DFT results

Compound & Symmetry & Case & Theory & Remark & Result \\
\hline
LaH2Br & R-3m, rhombohedral & under +1.5% shear between [11-20] and [0001] & PET-OMat-S+D3(BJ) (machine-learned potential) & - & strain energy 0.144 meV atom⁻¹; σ_shear 0.163 GPa \\
Zr2SnSSe5 & Cm, monoclinic & - & r2SCAN+D3(BJ) & - & a-axis lattice constant 6.578 Å; unit cell dimension b 11.33 Å; unit cell dimension c 6.204 Å; mass density 5.229 g cm⁻³; mean nearest-neighbor separation 2.633 Å; conventional unit cell angle β 90.52 deg \\
SnGePb4 & Cm, monoclinic & -2% axial strain in the [010] direction & WC & - & average DOS within approximately ±0.2 eV of the Fermi level 0.223 states/eV per atom \\
CdAs2 (cadmium diarsenide) & I4122, tetragonal & +2% (110) biaxial strain, out-of-plane dimension fixed & mBEEF & - & theoretical minimum direct band gap 1.073 eV \\
FePd2Ni5 & I4/mmm, tetragonal & under 1.5 GPa & AM05 & - & theoretical energy band gap 0.0 eV \\
Hf5Zn & P4/mmm, tetragonal & - & DFT (LDA) & - & theoretical energy band gap 0.0 eV \\
PbSi6CGe6 & Cm, monoclinic & - & DFT-PBEsol & - & theoretical energy band gap 0.0 eV \\
Pd3Al & Pm-3m, cubic & - & DFT-r2SCAN & - & formation energy from the elements -0.6 eV per atom \\
TiSnTaS6 & P3m1, trigonal & +0.5% axial strain in the [11-20] direction & HSE06+D3(BJ) & - & atomic volume 19 Å³/atom \\
TlVF8 & Amm2, orthorhombic & +1% axial strain in the [001] direction & DFT-HSE06 & - & theoretical energy band gap 3.2 eV \\
K4WO5 & I4 & +2% biaxial strain in the (110) plane, other dimensions held & DFT-PBEsol & - & electron effective mass 0.69 m_e \\
rock salt tantalum(IV) carbide & Fm-3m, cubic & - & LAK & - & average DOS within approximately ±0.2 eV of the Fermi level 0.298 states/eV per atom; Fermi velocity averaged over the Fermi surface 10.16 10⁵ m/s \\
PtCoGeSi & P4mm, tetragonal & - & MACE-MPA-0 (machine-learned potential) & - & formation energy from the elements -0.3 eV per atom \\
C4Se6 & P21/c & - & HSE06+D3(BJ) & doubtful: it includes the strain energy of another functional's geometry & formation energy from the elements 0.6 eV per atom \\
Hf3Zr2MnGaSb2 & Amm2 & no spin & DFT-PBEsol & - & average DOS within approximately ±0.4 eV of the Fermi level 0.947 states/eV per atom; ΔE vs. FM start 856.6 meV per Mn atom \\
BaAg2SiS3Se & P21, monoclinic & - & WC & doubtful: it includes the strain energy of another functional's geometry & ΔE vs. Cm order -0.173 meV atom⁻¹ \\
SrSc2TiO6 & P4/mmm, tetragonal & - & DFT-r2SCAN & - & formation energy from the elements -2.8 eV per atom \\
Zr8Ni & I4/mmm, tetragonal & - & EAM (force field) & doubtful: it relaxed to a cell whose proportions differ from the given one's by over 8% & G_VRH 28.70 GPa; polycrystalline Young's modulus (Hill) 78.94 GPa; c11 114.2 GPa; c12 100.9 GPa; c13 100.8 GPa; c33 116.2 GPa \\
V4Mo3Fe & P4/mmm, tetragonal & - & DFT-r2SCAN & doubtful & reflectance at 589 nm 59.38 %; n(589 nm) 3.628; extinction coefficient k at 589 nm 3.783; n(193 nm) 0.843; extinction coefficient k at 193 nm 2.763 \\
ScAu6Bi & P4/mmm, tetragonal & - & DFT-HSE06 & - & theoretical energy band gap 0.0 eV \\
CoAl2 & Fm-3m & - & DFT-PBEsol & - & lowest ω_opt(Γ) (< 0 if imaginary) 282.8 1/cm \\
CdZn2Se3 & P3m1, trigonal & same cell size and shape as CdZn2S3 & DFT-PBEsol & - & mean nearest-neighbor separation 2.361 Å; mean Se-site bond distance (CN = 4) 2.395 Å \\
AgNCO & Pm, monoclinic & - & HSE06+D3 & - & ΔE vs. Cmcm order 64.38 meV atom⁻¹ \\
Ba3SnO5 & P-43m, cubic & - & evGW0@r2SCAN & - & theoretical minimum direct band gap 2.922 eV \\
C14Cl8S2 & P21/c & - & DFT (LDA) & - & atomic volume 16 Å³/atom \\
CO2 (carbon dioxide) & Pbcn, orthorhombic & ε_biax = -2.25% in the (100) plane & HSE06+D3 & - & theoretical minimum direct band gap 8.380 eV \\
NbW3S7Se & P3m1, trigonal & ε_biax = +0.75% in the (0001) plane & r2SCAN+D3(BJ) & - & atomic volume 19 Å³/atom \\
P4Se2S3 & C2/c, monoclinic & - & HSEsol & doubtful & extinction coefficient k at 589 nm 0.532 \\
Cr7Ge & Pm-3, cubic & - & r2SCAN+rVV10 & - & formation energy from the elements 0.2 eV per atom \\
CrPd5Te & P4/mmm, tetragonal & - & DFT-PBEsol & - & average DOS within approximately ±0.4 eV of the Fermi level 0.790 states/eV per atom; maximum spin magnetic moment on a single atom 3.211 Bohr magnetons \\
Pd2CuSn & P4/mmm, tetragonal & - & DFT-PBEsol & - & average DOS within approximately ±0.2 eV of the Fermi level 0.391 states/eV per atom; Fermi velocity averaged over the Fermi surface 6.799 10⁵ m/s \\
ScHSSe & Cmc21, orthorhombic & +3% (010) biaxial strain, out-of-plane dimension fixed & rev-vdW-DF2 & - & onset of the high-absorption region (α ≥ 10/μm) 2.100 eV; reflectance at 589 nm 28.60 %; n(589 nm) 3.222; extinction coefficient k at 589 nm 0.473; n(193 nm) 1.812; extinction coefficient k at 193 nm 1.327 \\